Calculated properties

Within r²SCAN, an added Si atom in trigonal Ni-Al compound Ni2Al3 (P-3m1) (occupying an Al site after displacing its Al atom) (remark: not checked against measurements) is found to have an E_f − E_f,min for Si sites, Ni-rich limit bounded by zero native defect formation energy of 1.07 eV, an E_f − E_f,min for Si sites, Al-rich limit bounded by zero native defect formation energy of 0.44 eV and a ΔEf relative to the most stable Si site (midpoint chemical potentials) of 0.74 eV.